DFT results

ωB97M-V//r2SCAN+rVV10 run on InMe3 adsorbed on bare Si(111), with adatoms and rest atoms (2×2), coverage 0.65 per nm², reacted: split into InCH3 (on Si) and 2 × CH3 (on Si), 2 In-C bonds opened (remark: the same calculation in r2SCAN+rVV10 missed its lab check; other products may be lower) finished: reactive adsorption energy from the gas (negative if exothermic) = -4.63 eV
vdW-DF2 run on O₃ on the unpassivated, W-terminated (0001) surface of WC, coverage 1.14 per nm², reacted: split into 3 × O (on W), 2 O-O bonds opened (remark: the same calculation in r2SCAN+rVV10 missed its lab check) finished: reactive adsorption energy from the gas (negative if exothermic) = -15.34 eV
ωB97M-V//r2SCAN+rVV10 run on OH/α-cristobalite SiO₂(101) with 4.9 NH₂ nm⁻², coverage 0.61 per nm², reacted: its O on 1 Si, H2N came loose from the slab, and in the surface 1 Si-N bond opened (remark: not checked against measurements; the surface is metastable, as it has a lower form; other products may be lower) finished: reactive adsorption energy from the gas (negative if exothermic) = -1.20 eV
ωB97M-V//r2SCAN+rVV10 run on SiH2Cl2 adsorbed on GaN(10-10), with one OH on each top Ga and one H on each top N, coverage 1.01 per nm², reacted: split into SiOH3Cl (with OH from the surface, unbound) and Cl (on Ga), 1 Si-Cl bond opened (remark: not checked against measurements; other products may be lower) finished: reactive adsorption energy from the gas (negative if exothermic) = -1.51 eV
r2SCAN+rVV10 run on B2H6 adsorbed on bare rutile SnO2(110), coverage 0.78 per nm², reacted: split into B2H5 (on O) and H (on O), 2 B-H bonds opened (remark: not checked against measurements; electrons probably enter the slab's conduction band, so it's sensitive to the cell and method; depends on the slab's thickness; other products may be lower) finished: reactive adsorption energy from the gas (negative if exothermic) = -3.75 eV
RPBE-D3//r2SCAN+rVV10 run on acetic acid adsorbed on bare tetragonal SrTiO3(001), SrO-ended, coverage 0.83 per nm², reacted: split into C2H3O2 (on Sr) and H (on O), 1 O-H bond opened (remark: the real surface's reconstruction is left out; other products may be lower) finished: reactive adsorption energy from the gas (negative if exothermic) = -2.47 eV
RPBE-D3//r2SCAN+rVV10 run on SiMe3Cl adsorbed on fluorinated bixbyite Y2O3(111), with 9.3 F per nm², coverage 0.52 per nm², reacted: split into SiC3H9 (on O) and Cl (on Y), 1 Si-Cl bond opened (remark: not checked against measurements; one of several forms of this termination; other products may be lower) finished: reactive adsorption energy from the gas (negative if exothermic) = -1.34 eV
HSE06-D3//r2SCAN+rVV10 run on TaCl₅ on bare tetragonal rutile TiO₂(110), coverage 0.87 per nm², reacted: split into TaCl4 (on O and Ti) and Cl (on Ti), 1 Ta-Cl bond opened (remark: not checked against measurements; depends on the slab's thickness; other products may be lower) finished: reactive adsorption energy from the gas (negative if exothermic) = -3.03 eV
HSE06-D3//r2SCAN+rVV10 run on O₃/4H-SiC(112̄0) (bare), coverage 0.93 per nm², reacted: split into 3 × O (on Si), 2 O-O bonds opened (remark: the same calculation in r2SCAN+rVV10 missed its lab check; other products may be lower) finished: reactive adsorption energy from the gas (negative if exothermic) = -9.90 eV
vdW-DF2 run on RuCp2 adsorbed on bare Ni(111), coverage 1.20 per nm², reacted: split into RuC5H5 (on Ni) and C5H5 (on Ni), 5 Ru-C bonds opened (remark: the same calculation in r2SCAN+rVV10 missed its lab check; other products may be lower) finished: reactive adsorption energy from the gas (negative if exothermic) = -0.73 eV
ωB97M-V//r2SCAN+rVV10 run on Zr(NEtMe)4 adsorbed on Ge(100)-(2×1), with one OH and one H on each dimer, and every OH on the same side of the row, coverage 0.39 per nm², reacted: ZrC12H33N4 (with H from the surface, on O) (remark: not checked against measurements; other products may be lower) finished: reactive adsorption energy from the gas (negative if exothermic) = -2.79 eV
ωB97M-V//r2SCAN+rVV10 run on GaMe3 adsorbed on bare diamond(100), with symmetric dimers (2×1), coverage 0.99 per nm², reacted: split into GaCH3 (on C) and 2 × CH3 (on C), 2 Ga-C bonds opened (remark: the same calculation in r2SCAN+rVV10 missed its lab check; other products may be lower) finished: reactive adsorption energy from the gas (negative if exothermic) = -5.46 eV